Simulation summary

PET-OMat-S (machine-learned potential) gives B6 Ge1 (R-3m) a GH of 100.7 GPa, a Hill-averaged Young's modulus of 247.1 GPa, a second-order elastic constant C11 of 355.6 GPa, a second-order elastic constant C12 of 123.5 GPa, a second-order elastic constant C13 of 47.38 GPa and a second-order elastic constant C33 of 250.2 GPa.